{"compound": "orthorhombic HMgOF", "space_group": "Pmn21, No. 31", "method": "PBEsol+D3", "remark": "doubtful: it includes the strain energy of another functional's geometry", "formation enthalpy [eV/atom]": -2.51}
{"compound": "monoclinic Mo2W3Ta2", "space_group": "C2/m, No. 12", "method": "PET-OMat-S (machine-learned potential)", "formation enthalpy [eV/atom]": -0.10}